the reaction Si3H8* → SiH3SiH2* + SiH3* on Si-terminated Mo3Si(110) precovered with 5.9 I per nm² (1.35 nm² cell) was studied in RPBE//rev-vdW-DF2 (remark: an adsorbed state may be short-lived; the layer rearranges into a higher form than its reference, and a lower one may exist; no saddle, and the path may rise further), where its peak energy of the proposed pathway relative to the adsorbed products at infinite separation equals 1.19 eV. the dissociation of adsorbed SiH2I2 into adsorbed SiHI2 and adsorbed H on the Si-terminated (011) surface of MnP-type RhSi (b < a < c setting) precovered with 8.8 Cl per nm² (supercell area of 1.58 nm²) was studied in RPBE//rev-vdW-DF2 (remark: no saddle, and the path may rise further), where its peak energy of the proposed pathway relative to the adsorbed products at infinite separation equals 1.28 eV. the decomposition of SiH2I2* into SiH2I* and I* over Si-terminated C54 TiSi2(111) with CH3CH(CH3)O preadsorbed at 4.4 × 10¹⁴ cm⁻² (supercell area of 1.36 nm²) was studied in r²SCAN+rVV10//rev-vdW-DF2 (remark: the same calculation in rev-vdW-DF2 missed its lab check on clean surfaces' barriers; the surface itself rearranges; the layer rearranges into a higher form than its reference, and a lower one may exist; the layer has a lower arrangement that the search missed; counts from the reactant's rearranged layer; the top may be too high, as its layer is in a higher form than the reactant's; the search may have missed a lower arrangement of the layer; getting through the layer probably has a higher barrier; no saddle, and the path may rise further), where its peak energy of the proposed pathway relative to the adsorbed products at infinite separation equals 1.21 eV. Within RPBE//rev-vdW-DF2, the elementary step Si2H6_ad → 2 SiH3_ad on Mo(110) with a F precoverage of 7.1 × 10¹⁴ atoms/cm² (supercell area of 1.12 nm²) (remark: the layer rearranges into a higher form than its reference, and a lower one may exist; an adsorbed state may be short-lived; no saddle, and the path may rise further; the top lies below the separated reactants or products) is found to have a peak energy of the proposed pathway relative to the adsorbed products at infinite separation of -0.14 eV. SiHCl3(ads) → SiHCl2(ads) + Cl(ads) on MoSi2(112) (tetragonal, Si termination, Mo precoverage 19.4 nm⁻²) (supercell area of 1.24 nm²) was studied in RPBE//rev-vdW-DF2 (remark: the surface itself rearranges; the layer rearranges into a lower form than its reference; a pose with a barely broken bond is lower; an adsorbed state may be short-lived; no saddle was found on the path; further bonds break past the saddle), where its peak energy of the proposed pathway relative to the adsorbed products at infinite separation equals 3.74 eV.